Compound	Space group	Method	Calculated electronic band gap [eV]
CdMg6S7	No. 160	r2SCAN meta-GGA	2.90